Calculated properties

| Crystal | Space group | System | Functional | Remark | Result |
|---|---|---|---|---|---|
| non-crystalline In2O3 | - | O atom (bonded to 4 In; 3.20 Å from the defect) at interstitial H (charge -1; as a hydroxyl; nearest metals In at 2.5 Å, In at 2.6 Å, In at 2.8 Å, In at 2.8 Å and In at 3.0 Å) | r2SCAN meta-GGA | such values missed their lab check; a learned potential made the glass; it may ionize in a larger cell; metals trap two of the electrons, and in HSE06 such forms are almost never as stable as charge +1; includes a lasting rearrangement of the glass | ¹⁷O quadrupolar coupling constant C_Q -2.23 MHz; asymmetry parameter η of the electric field gradient tensor 0.17 |
| reaction Rh(CH2CHCHCH2)(Cp)* + O* → Rh(CH2CHCHCH2)* + cyclo[CH(O)CHCHCHCH]* on Rh(211) | - | - | harmonic transition-state theory on optB88-vdW//rev-vdW-DF2 | the same calculation in rev-vdW-DF2 missed its lab check on barriers; the path may rise further; a much lower path may exist; only an estimate, as no saddle converged | log₁₀(k_1/s⁻¹), forward step, per site with θ = 1 for each adsorbed reactant, T = 200 °C -18.2; log₁₀(k_1/s⁻¹), forward step, per site with θ = 1 for each adsorbed reactant, T = 300 °C -13.0; log₁₀(k_1/s⁻¹), forward step, per site with θ = 1 for each adsorbed reactant, T = 400 °C -9.4; log10 k_b (s⁻¹ per site, unit coverages) at 300 °C -14.4 |
| wurtzite GaN | P63mc | Mn on Ga's site next to Zn on Ga's site, charge 0, spin 3/2, about Cs symmetry, nucleus: Ga with 4 N at 1.94 to 1.95 Å, 3.22 Å from the atom with the most spin, mean of 2 alike | DD-PBE0 on HSE06 geometries | the isotropic part lacks core polarization | isotropic hyperfine parameter a(⁶⁹Ga) 19.5 MHz; anisotropic part (A∥ − a_iso)/2 of the ⁶⁹Ga hyperfine interaction 1.65 MHz |
| gaseous La(NHMe)3 | - | name: tris(methylamido)lanthanum | ωB97M-V//ωB97X-D3(BJ) | - | weight of N-centered 2p orbitals in the vertical-ionization hole orbital 83 %; weight of H-centered 1s orbitals in the vertical-ionization hole orbital 11 %; hole-orbital RMS radius (vertical ionisation) 2.3 Å |
| amorphous gallium-zinc oxide (1:1 Ga:Zn) | - | Ga atom (bonded to 4 O; 3.46 Å from the defect) at interstitial H (charge -1; as a hydroxyl; nearest metals Zn at 2.4 Å, Ga at 2.5 Å, Ga at 2.6 Å, Zn at 2.6 Å and Ga at 2.9 Å) | LAK on r2SCAN geometries | such values missed their lab check; a learned potential made the glass; metals trap two of the electrons | NQCC C_Q for Ga-71 -9.2 MHz |
| bare Ta(110) | - | ordered monolayer of the thiol C11H24OS (R-SH → RS* + ½ H2, R = 11-hydroxyundecyl), 3.72 molecules per nm², 2 per cell | optB88-vdW on rev-vdW-DF2 geometries | not checked against measurements | per-molecule reaction energy ΔE_r (from the uncoated surface and gaseous reactant, ΔE_r < 0 favorable) -4.02 eV |
| reactant-complex minimum on the gas-phase potential energy surface for the protolysis HfI4 + (CH3)2NNH2 → Hf(CH3N(CH3)NH)I3 + HI | - | spin multiplicity 1 | ωB97X-D3(BJ) | - | r_H–I (bond formed during the reaction) 3.00 Å; hydrogen-iodine bond order from Mayer analysis for the bond that the reaction forms 0.00 |
| a 2-atom Mg cluster on TiN(111), with a full layer of NH in the places of the next N | - | unreacted with the surface | r2SCAN+rVV10 | this method missed its lab check; an idealized termination | relative energy of the upright or heaped isomer with respect to the flat-lying isomer 1.11 eV |
| monoclinic ZrO2 | P21/c | Cl on O's site next to Ga on Zr's site, charge -1, spin 1/2, on the O site with 3 Zr at a mean 2.09 Å, about C1 symmetry, nucleus: O with 4 Zr at 2.12 to 2.30 Å, 2.12 Å from the atom with the most spin | r2SCAN on HSE06 geometries | this charge is never the stable one; the sign means little, as η is near 1 | oxygen-17 quadrupole coupling constant (QCC) 0.30 MHz |
| H transport along the coincidence interface of Cu(111) with β-Si3N4(0001) | - | surface cell ratio 9:1, misorientation 0°, ε1 = -0.3% and ε2 = -0.3% in Si3N4 | RPBE | the same calculation in r2SCAN missed its lab check; an idealized interface | Arrhenius activation energy for diffusion along [-101], including any point-defect formation term 0.67 eV; Arrhenius activation energy for diffusion along [1-21], including any point-defect formation term 0.67 eV; activation energy in the easiest direction minus the bulk value 0.36 eV; minimum Q_gb plus segregation energy, relative to lattice diffusion -0.17 eV |
| TaAl3 | I4/mmm | D022 structure, in tension along [111], other stresses relaxed | r2SCAN meta-GGA | - | strain perpendicular to both the pulling direction and [1-10] at 1% axial extension -0.2 %; strain perpendicular to both the pulling direction and [1-10] at 2.5% axial extension -0.5 %; strain perpendicular to both the pulling direction and [1-10] at 5% axial extension -1.0 %; strain perpendicular to both the pulling direction and [1-10] at 7.5% axial extension -1.5 %; strain perpendicular to both the pulling direction and [1-10] at 10% axial extension -2.0 %; strain perpendicular to both the pulling direction and [1-10] at 12.5% axial extension -2.6 % |
| a Ge dangling bond (backed by three Ge) near the interface of SiO2 on Ge(001) | - | 1.1 Å into the Ge from interface 2, total charge 0, reaction: Ge• + H2O → Ge-OH + H | r2SCAN + harmonic transition-state theory | one path at one site in one model; the released atom ends up bonded, not free; a higher saddle may be missing; only H's modes are counted, with one too many at the saddle; no tunnelling; not checked against measurements | hydrogen/deuterium rate ratio of the forward reaction at 125 °C 3.1; hydrogen/deuterium rate ratio of the forward reaction at 400 °C 1.8; deuterium kinetic isotope effect (k_H/k_D) for the backward reaction at 125 °C 1.2; deuterium kinetic isotope effect (k_H/k_D) for the backward reaction at 400 °C 1.1 |
| amorphous In-Ga-Zn oxide (In:Ga:Zn = 5:1:6) | - | In atom (bonded to 6 O at 2.11 to 2.19 Å), defect-free, quenched sample 7 | r2SCAN with semicore states | such values missed their lab check, which had only other elements; a learned potential made the glass | C_Q(¹¹⁵In) 90 MHz |
| unsupported (110) thin film of fluorite-structured CeO2 (Fm-3m) with 8 cation layers | - | with 2 adsorbed HCl per face in a 42 Å² surface unit cell | r2SCAN+rVV10 | not checked against measurements; sensitive to the arrangement of H | average cation–H2O bond length for H2O coordinated to 1 cation on the higher-vacuum-level face 2.50 Å; atoms-in-molecules (AIM) charge averaged over H2O species bonded to 1 cation on the face with the higher-lying vacuum level 0.02 e |
| (0001) face of hexagonal-phase La2O3 after hydroxylation, with OH at an areal density of 10.0 nm⁻² | - | C atom (in CH4AlO; bonded to 3 H and Al) of the adsorbed product of the step O-AlMe2* + H2O → O-AlMe(OH)* + CH4 (earlier: AlMe3 monomer binds at O-H and loses Me as CH4), adsorbate coverage of 0.83 per nm² | r2SCAN ΔSCF on r2SCAN+rVV10 geometries | not checked against measurements; one of several forms of this termination; the surface is metastable, as it has a lower form; the product may have lower forms; a little less sure, as it converged slowly | shift in C 1s binding energy from that of C bonded to 3 H and Al in gaseous trimethylaluminum (TMA) -1.67 eV; ΔE_FS(C 1s) vs. C(3 H, Al) in AlMe3(g) -0.93 eV |
| luzonite-type Ga3AlAs4 | - | Be incorporated on the Ga sublattice, chemically ordered alloy | DD-RSH-CAM + a hydrogenic model with r2SCAN's band mass | this method missed its lab check | E(0/-) - E_VBM 0.04 eV; E_CBM - E(0/-) 1.85 eV |
| amorphous 2:1:2 indium-gallium-zinc oxide | - | O atom (bonded to 2 In and 1 Zn; 2.76 Å from the defect) at an O vacancy holding two H (charge +2; as one H on metal and a hydroxyl; the missing O was bonded to 1 In, 1 Ga and 1 Zn; nearest metals Ga at 1.7 Å, In at 2.3 Å, Zn at 2.4 Å, In at 3.3 Å and Zn at 3.4 Å) | HSE06 on r2SCAN geometries | such values missed their lab check; a learned potential made the glass | ¹⁷O quadrupolar coupling constant C_Q 5.53 MHz |
| gaseous Mo(OSi(NH2)3)(N(CH3)2)3 | - | - | ωB97M-V//ωB97X-D3(BJ) | - | singlet–triplet gap (E_S − E_T) 7.6 kJ mol⁻¹ |
| amorphous gallium-zinc oxide (1:5 Ga:Zn) | - | O atom (bonded to 4 Zn; 2.71 Å from the defect) at an O vacancy with one H 2.4 Å away (charge -1; as H on metal; the missing O was bonded to 4 Zn; the metals nearest to the vacant site are Zn at 1.6 Å, Zn at 1.6 Å, Zn at 1.8 Å, Zn at 2.3 Å and Zn at 3.2 Å) | r2SCAN meta-GGA | such values missed their lab check; a learned potential made the glass; the structure isn't a minimum in HSE06; it may ionize in a larger cell; metals trap two of the electrons, and in HSE06 such forms are almost never as stable as charge +1 | ¹⁷O quadrupolar coupling constant C_Q 3.44 MHz; asymmetry parameter η of the electric field gradient tensor 0.67 |
| single sheet of h-BN | - | reaction ZnEt2 → ZnEt* + Et* (dissociative adsorption), 1.35 nm² supercell | HSE06-D3(BJ)//r2SCAN+rVV10 | r2SCAN+rVV10 missed its lab check on barriers | E(TS) − E(adsorbed reactants) 1.47 eV; transition-state energy relative to the separated reactants 0.95 eV; activation energy of the backward reaction 0.09 eV; maximum cumulative rise in energy from any state to a later one on the reaction profile, net of any dips 1.47 eV |
| interstitial H in the subsurface of Al-terminated NiAl(100) | - | least strongly bound atom of the H adlayer (10.6 nm⁻², 7 per cell), lowest-energy site at a depth of 2.15 to 4.3 Å, other adatoms remaining on the surface | BEEF-vdW on rescaled rev-vdW-DF2 geometries | the same calculation in rev-vdW-DF2 missed its lab check on pure metals | energy difference ΔE with respect to H at the surface adsorption site 1.01 eV |
| non-crystalline Ga2O3 | - | O atom (bonded to 3 Ga at 1.82 to 2.11 Å), sample 5, generated by quenching, no defect introduced | r2SCAN with semicore states | such values missed their lab check; a learned potential made the glass | ¹⁷O quadrupolar coupling constant C_Q 4.80 MHz |
| thermal ALD of Ru on Ru(0001) from Ru(CH2CHCHCH2)(PhEt), then (CH3)2NNH2 | - | doses: 10 Pa for 2 s then 100 Pa for 10 s, with 5 s purges, PhEt: ethylbenzene | a mean-field microkinetic model on optB88-vdW//rev-vdW-DF2 (worse than guessing on published processes) | this model missed its lab check; the precursor already loosens a ligand as it lands; the model has no sink for the precursor's carbon, so any that stays limits growth; no growth of Ru, with solid C favoured; that may be false, as this functional puts deposition too far uphill; not yet steady | net per-cycle Ru growth at 300 °C 0.023 atoms/nm² |
| SiO2 on GaN(1-100) | - | N vacancy (charge +1; 0.6 Å into the GaN from the interface; nearest its centre are O at 0.1 Å, Si at 1.8 Å and Ga at 2.1 Å) in a stack | PBEsol on HSE06 geometries | atoms' shifts narrowly missed their lab check; one small model of the interface; atoms move off their sites | defect-induced N 1s BE shift without final-state effects (one atom 3.3 Å from the defect center, higher signed value of the 2 site types there) 0.60 eV |